DFT results

r2SCAN+rVV10 gives monoclinic PaOI3 (space group C2/m) an electrons per atom (filled shells, Pa 6d) of 2.2, a band centre from the valence band top (filled shells, Pa 6d) of -3.91 eV, an electrons per atom (filled shells, Pa 5f) of 1.6, a band centre from the valence band top (filled shells, Pa 5f) of -2.13 eV, an electrons per atom (filled shells, O 2p) of 4.5 and a band centre from the valence band top (filled shells, O 2p) of -4.80 eV.
r2SCAN+U gives monoclinic AuU(PO4)2 (space group C2/m) an electrons per atom (filled shells, Au 5d) of 9.5, a band centre from the valence band top (filled shells, Au 5d) of -0.91 eV, an electrons per atom (filled shells, U 6d) of 1.6, a band centre from the valence band top (filled shells, U 6d) of -5.47 eV, an electrons per atom (filled shells, U 5f) of 2.4 and a band centre from the valence band top (filled shells, U 5f) of -2.64 eV.
r2SCAN+rVV10 gives monoclinic KBSe3 (space group Cc) an electrons per atom (filled shells, K 3p) of 6.0, a band centre from the valence band top (filled shells, K 3p) of -14.09 eV, an electrons per atom (filled shells, B 2p) of 2.4, an electrons per atom (filled shells, Se 4p) of 4.3 and a band centre from the valence band top (filled shells, Se 4p) of -3.04 eV.
DFT (r2SCAN) gives rhombohedral Ba6Lu2Mo3O18 (space group R-3m) an electrons per atom (filled shells, Mo 4d) of 3.4, a band centre from the valence band top (filled shells, Mo 4d) of -4.20 eV, an electrons per atom (filled shells, O 2p) of 5.0 and a band centre from the valence band top (filled shells, O 2p) of -2.12 eV.
r2SCAN+rVV10 predicts that tetragonal Ba2SbAs2 (space group P4/mbm) has an electrons per atom (filled shells, Ba 5p) of 6.0, a band centre from the Fermi level (filled shells, Ba 5p) of -13.82 eV, an electrons per atom (filled shells, Sb 5s) of 1.8, a band centre from the Fermi level (filled shells, Sb 5s) of -8.94 eV, an electrons per atom (filled shells, Sb 5p) of 3.8 and a band centre from the Fermi level (filled shells, Sb 5p) of -2.20 eV.
r2SCAN+rVV10 gives orthorhombic potassium monophosphide (KP) (space group P2_12_12_1) an electrons per atom (filled shells, K 3p) of 6.0, a band centre from the valence band top (filled shells, K 3p) of -14.78 eV, an electrons per atom (filled shells, P 3p) of 4.0 and a band centre from the valence band top (filled shells, P 3p) of -2.62 eV.
DFT (r2SCAN) predicts that tetragonal AcIrBeN (space group P4/nmm) has an electrons per atom (filled shells, N 2p) of 3.9 and a band centre from the Fermi level (filled shells, N 2p) of -2.24 eV.
r2SCAN+rVV10 gives rhombohedral magnesium telluride (MgTe) (space group R-3m) an electrons per atom (filled shells, Te 5s) of 1.9, a band centre from the valence band top (filled shells, Te 5s) of -10.11 eV, an electrons per atom (filled shells, Te 5p) of 5.3 and a band centre from the valence band top (filled shells, Te 5p) of -1.61 eV.